When YBr₃ (yttrium bromide) in R-3, rhombohedral is calculated with HLE17, the directionally averaged hole effective mass (harmonic mean) is 2.591 m₀.